Calculated properties

Q: What does PBE0-D3(BJ) give for the gas-phase reaction TeMeEt → TeMe + Et (remark: spin-orbit coupling is treated only roughly)?
A: The BDE_298 is 206.4 kJ mol⁻¹ and the ΔS(298 K, 1 bar) for the reaction is 166 J/(mol K).

Q: What does RPBE//r2SCAN+rVV10 give for the reaction HCl(g) → HCl(surface, split or whole) on hydroxylated rutile SnO2(110), with 4.7 terminal OH and 4.7 bridging OH per nm², after adsorbing 6.2 HCl per nm² (1.29 nm² cell) (remark: not checked against measurements; sensitive to the slab's thickness)?
A: The mean reaction energy between zero coverage and this coverage is -0.45 eV and the ΔE_r averaged over the coverage interval starting at 4.7 nm⁻² and ending at this coverage is -0.03 eV.

Task: estimate the r2SCAN+rVV10 result for bis(tert-butylimido)bis(dimethylamido)molybdenum adsorbed on a full inhibitor layer of ethanol (bound by EtOH → C2H5O* + ½ H2; 5.9 per nm²) on clean Mo(110) (1.54 nm² periodic slab model).
Answer: minimum molecule–inhibitor H–H distance 2.25 Å, precursor Mo height above the top non-hydrogen atom of the undisturbed layer 4.0 Å and net Bader charge of the adsorbed molecule 0.02 e

Task: estimate the B3LYP-D4/C-PCM result for the second transition state in the aqueous cleavage of the Ge-Ge bond of Ge(GeH3)(OH)2-GeH3 (a cluster model of germanium) by HF (3 further explicit waters, etchant at 1 mol/L, associative path; at this point: Ge-Ge breaks).
Answer: r(Ge–Ge_leaving) 3.616 Å and imaginary frequency (absolute value) 39 1/cm

Task: estimate the PBE0-D3(BJ)//ωB97X-D3(BJ) result for H⁻ production by DEA to gas-phase GeHBr₂ with GeBr₂ as the neutral fragment (remark: not checked against measurements).
Answer: thermochemical threshold E_th(0 K) 0.77 eV

Task: estimate the transition-state theory on rev-vdW-DF2//r2SCAN+rVV10 (no better than guessing on published processes) result for the initial uptake of bis(ethylcyclopentadienyl)ruthenium after the inhibitor 3-hexyne (100 Pa; a full layer wherever it stays) on adsorbate-free TiN(100) versus a-Si₃N₄ with coverages of 4.3 NH₂ nm⁻² and 4.3 NH nm⁻² (gas-phase precursor at a pressure of 10 Pa) (remark: this method missed its lab check on sticking probabilities; first steps on ideal surfaces, not a film's selectivity; one patch of a glass that a learned potential made; the limits are for a further step that takes 1 s or no time; the slab has a lower form; this approach missed its lab check on selectivity; uptake on Si3N4 is rough; uptake on TiN(100) may be too low).
Answer: lower bound on log₁₀(r_TiN(100)/r_Si₃N₄) at 150 °C 14.8, lower bound on log₁₀(r_TiN(100)/r_Si₃N₄) at 250 °C 12.1, upper bound of the log10 uptake-rate ratio of TiN(100) to Si₃N₄ at 150 °C 18.7 and upper bound of the log10 uptake-rate ratio of TiN(100) to Si₃N₄ at 250 °C 15.2

Task: estimate the PBEsol ΔSCF on r2SCAN+rVV10 geometries result for a surface Ga atom (bonded to 3 As, and to Cl of the adsorbate; 0.3 Å below the adsorbate-free surface's top heavy atom) beside the adsorbed product of the step MoO2Cl2 → MoO2Cl* + Cl* on clean GaAs(110) (at a coverage of 0.74/nm²) (remark: its lab check passed, but had no case like this; its calibration, in a metal, may not carry over; the product may have lower forms).
Answer: E_B(Ga 2p3/2) (adsorbate-free surface E_vac = 0, calibrated to one experimental line) 1121.86 eV

Task: estimate the DFT-r2SCAN result for an O atom (bonded to 1 In, 1 Ga and 1 Zn; 2.69 Å from the defect) at interstitial H (charge +1; as a hydroxyl; nearest metals Zn at 2.3 Å, Zn at 2.5 Å, Ga at 2.5 Å, In at 2.9 Å and Ga at 3.0 Å) in amorphous mixed oxide of indium, gallium and zinc in the atomic proportions 1:1:2 (remark: not checked against measurements; a learned potential made the glass; without the cell's charged background, about 0.2 eV higher per unit of positive charge; with the core hole its sign may differ).
Answer: O 1s binding energy shift in the initial-state approximation, relative to the O mean in the pristine film -0.11 eV and initial-state O 1s core-level shift (CLS) from the same atom's binding energy in the pristine structure 0.15 eV

Q: What does harmonic transition-state theory on r2SCAN+rVV10//rev-vdW-DF2 give for the reaction HCN(a) → CN(a) + H(a) on IrSi(011), Si termination, b < a < c axis convention (remark: the same calculation in rev-vdW-DF2 missed its lab check on barriers)?
A: The log10 k_f(200 °C) in s⁻¹ is 2.9, the log10 k_f(300 °C) in s⁻¹ is 4.7, the log10 k_f(400 °C) in s⁻¹ is 6.0, the log10 of the reverse rate constant in s⁻¹ at 300 °C, per site at unit coverages is 4.6 and the log10 of the probability of reaction per surface impingement from the gas at 300 °C is 0.0.

Task: estimate the DFT-r2SCAN result for monoclinic ZrO₂ (P21/c) alloyed with Ce at 6.25% of the metal sites (ε_xx = ε_yy = +1% referred to the polar phase's (001) plane, this phase's own lowest-energy orientation, one SQS realization, Zr₃₀Ce₂O₆₄) (remark: not checked against measurements).
Answer: shortest edge length of the pseudo-cubic unit cell 5.149 Å, intermediate pseudocubic lattice parameter 5.292 Å and largest of the three pseudocubic cell lengths 5.358 Å

Task: estimate the r2SCAN molecular dynamics result for a knocked-on germanium atom in ordered Si₀.₅Ge₀.₅ in F4̄3m (primary knock-on atom with 4 bonds to Si, directed along [0.32 -0.48 1], 26° from head-on with a bonded neighbor, aimed 1.1 Å wide of the Si atom 2.2 Å ahead, 144-atom system at 0 K) (remark: not checked against measurements; from the kinematics of one head-on collision with a free atom).
Answer: lowest Xe ion impact energy that can deliver the threshold recoil for any residual damage 17.9 eV and knock-on threshold E_th (incident electron energy, any stable defect) 392 keV

Task: estimate the r2SCAN + T-matrix and Boltzmann transport result for a substitutional Br impurity at the N site in wurtzite gallium(III) nitride (defects of charge +2 at 1×10²⁰ cm⁻³, no scattering by free electrons or holes, mean over crystal directions) (remark: this method missed its lab check on dopants that give free carriers).
Answer: lattice thermal conductivity at 300 K with defect scattering from the mass difference only 163 W/m·K

Task: estimate the rev-vdW-DF2 result for H substituting for one Al atom at a depth of 2.5 Å in Al/Sc-terminated Al₃Sc(111) (H sits at the side of the vacancy, whose formation is included) (remark: this method missed its lab check on pure metals; metastable, as the impurity lies lower away from the site).
Answer: substitution energy (H taken from gaseous ½ H2, Al returned to solid Al) 1.52 eV and energy of segregation from the corresponding site 4.9 Å deep to this site (negative if favorable) -0.04 eV

Q: What does ωB97M-V//r2SCAN+rVV10 give for the reaction O-Mg(C5H5)* + H2O → O-Mg(OH)* + CpH (co-reactant's ligand exchange; following O-H* + MgCp2 → O-Mg(C5H5)* + CpH; the grafted Mg is bonded to one O and two OH of the surface) on MgO(111) hydroxylated to 13.1 bridging OH per nm² (0.91 nm² simulation cell) (remark: not checked against measurements)?
A: The energy of adsorption before reaction, with negative values for bound states is -0.70 eV, the energy change on going from the separated reactants to the separated products is 0.34 eV, the energy of reaction from isolated reactants to adsorbed products, before any product desorbs is -0.03 eV and the desorption energy E_des (gaseous product) is 0.37 eV.

Q: What does B2GP-PLYP-D3(BJ)//ωB97X-D3(BJ) give for gaseous RhCl(PF3)2 (name: chlorobis(trifluorophosphine)rhodium) (remark: not checked against measurements)?
A: The vertical IE is 9.56 eV, the ionization energy (adiabatic) is 9.16 eV, the vertical electron affinity (VEA) is 1.95 eV, the AEA is 2.68 eV and the negative-ion vertical detachment energy is 3.42 eV.

Task: estimate the DFT-r2SCAN result for an O atom (neighbours Ga at 1.90 Å (which has 5 O), In at 2.06 Å (4 O), In at 2.18 Å (6 O); 2.57 Å from the defect) at interstitial H (charge -1; as H on metal; nearest metals Zn at 1.7 Å, In at 2.0 Å, Zn at 3.0 Å, In at 3.0 Å and Zn at 3.5 Å) in amorphous mixed oxide of indium, gallium and zinc in the atomic proportions 2:1:3 (remark: such values missed their lab check; a learned potential made the glass; usually not the lowest form at this charge).
Answer: C_Q (e²qQ/h) of ¹⁷O 4.80 MHz and quadrupole asymmetry parameter η 0.64

Q: What does harmonic transition-state theory on r2SCAN+rVV10//rev-vdW-DF2 give for hydrogen loss from adsorbed C₂H₄ (C₂H₄* → CH₂CH* + H*) on the Si/Ti-terminated C54-TiSi₂(131) slab with bulk axes a < b < c (remark: the same calculation in rev-vdW-DF2 missed its lab check on barriers; the barrier may be too low, as DFT didn't follow the whole path)?
A: The log10 k_f(200 °C) in s⁻¹ is 4.6, the log10 k_f(300 °C) in s⁻¹ is 6.2, the log10 k_f(400 °C) in s⁻¹ is 7.3, the log10 of the reverse rate constant in s⁻¹ at 300 °C, per site at unit coverages is 4.8 and the log10 of the probability of reaction per surface impingement from the gas at 300 °C is 0.0.

Task: estimate the transition-state theory on rev-vdW-DF2//r2SCAN+rVV10 (no better than guessing on published processes) result for the initial uptake of tetrakis(dimethylamido)hafnium after the inhibitor bis(dimethylamino)dimethylsilane (100 Pa; a layer with a one-molecule gap in each cell wherever it stays) on bare molybdenum(110) versus amorphous HfO₂, OH coverage 6.7 nm⁻² (gas-phase precursor at a pressure of 10 Pa) (remark: this method missed its lab check on sticking probabilities; first steps on ideal surfaces, not a film's selectivity; one patch of a glass that a learned potential made; this approach missed its lab check on selectivity; uptake on HfO2 may be too high; uptake on Mo(110) may be too high).
Answer: log10 of the uptake selectivity for Mo(110) over HfO₂ (ratio of rates) at 150 °C -3.4, log10 of the uptake selectivity for Mo(110) over HfO₂ (ratio of rates) at 250 °C -4.7 and log10 of the uptake selectivity for Mo(110) over HfO₂ (ratio of rates) at 350 °C -5.3

Task: estimate the DFT-r2SCAN result for Ni on Al's site in GaAl7N8 in Cm (an ordered alloy, on the 2a site with 4 N neighbours at a mean 1.90 Å).
Answer: μ_Ni in the PAW sphere at defect charge state q = +1 1.35 Bohr magnetons, μ_Ni in the PAW sphere at defect charge state q = 0 1.79 Bohr magnetons, μ_Ni in the PAW sphere at defect charge state q = -1 1.57 Bohr magnetons and μ_Ni in the PAW sphere at defect charge state q = -2 0.94 Bohr magnetons

Q: What does r2SCAN+rVV10 give for a single Ti adatom on Ti(0001) (unreacted with the surface) (remark: this method missed its lab check; the slab's magnetism may be an artefact)?
A: The adatom binding energy E_b, free-atom reference (positive = bound) is 4.20 eV.

Q: What does r2SCAN+rVV10 give for the reaction O-H* + Hf(NEtMe)4 → O-Hf(NEtMe)3* + HNEtMe (Hf(NEtMe)4 = tetrakis(ethylmethylamido)hafnium) at a full inhibitor layer of butylphosphonic acid (bound by BuPO3H2 + OH* → PC4H10O3* + H2O; 3.3 per nm²) on a-HfO₂ slab with 6.7 surface OH per nm² (1.19 nm² periodic slab model) (remark: not checked against measurements; a structure isn't fully relaxed; from a constrained structure, not a true saddle; one patch of a glass that a learned potential made; other bonds change too)?
A: The E_TS − E(separated reactants) is 3.52 eV, the reaction barrier from the adsorbed state is 4.32 eV and the ΔE_TS, inhibited minus uninhibited surface, each at its best site is 5.68 eV.

Task: estimate the r2SCAN ΔSCF on r2SCAN+rVV10 geometries result for a Cl atom (bonded to Si of the surface) of reacted TiCl4 (split into Cl3Ti (on Ni and Si) and Cl (on Si)) on NiSi(010) (clean surface, Pnma indexing, b = shortest axis) (at a coverage of 0.89/nm²) (remark: not checked against measurements; the thin slab distorts; the surface is metastable, as it has a lower form; other products may be lower).
Answer: Cl 2p3/2 binding energy shift relative to Cl bonded to Ti in gas-phase TiCl₄ (work function of the adsorbate-free surface added) -2.91 eV, initial-state component of the Cl 2p3/2 binding energy shift with respect to Cl bound to Ti in gaseous TiCl₄, vacuum-referenced by adding the adsorbate-free surface's work function -0.82 eV and final-state term of ΔBE(Cl 2p3/2) vs. Cl bonded to Ti in gas-phase TiCl₄, after adding the work function Φ of the adsorbate-free surface -2.09 eV

Task: estimate the DD-r2SCAN result for the complex formed by a substitutional Al impurity at the Si site and the N vacancy in β-silicon nitride (lowest formation energy configuration for each q) (remark: not checked against measurements).
Answer: relaxation volume in charge state -1 with the Fermi level at the valence band maximum 1.9 Å³ and relaxation volume in charge state -1 with the Fermi level at the conduction band minimum -0.4 Å³

Q: What does DFT-r2SCAN give for a free-standing (111) nanofilm (thickness 1.24 nm) of copper in Fm3̄m (thickness: 6 atomic layers, top-side adsorbate: ordered H at 9 atoms/nm², temperature: 300 K, transport direction: [101̄]) (remark: not checked against measurements)?
A: The width-normalized ballistic conductance at ΔE_F = -0.2 eV is 12.1 G₀/nm, the width-normalized ballistic conductance at ΔE_F = -0.1 eV is 13.0 G₀/nm, the width-normalized ballistic conductance at ΔE_F = +0.1 eV is 12.8 G₀/nm and the width-normalized ballistic conductance at ΔE_F = +0.2 eV is 12.6 G₀/nm.